[r²SCAN] La2RhAgZn (space group P21/m): DOS at the Fermi level = 0.58 per eV per atom
[r²SCAN] Ni3RhGa4 (space group R3): DOS at the Fermi level = 0.57 per eV per atom
[r²SCAN] LaYSc2 (space group Cmmm): DOS at the Fermi level = 1.28 per eV per atom
[r²SCAN] YFeIr (space group Imma): DOS at the Fermi level = 0.55 per eV per atom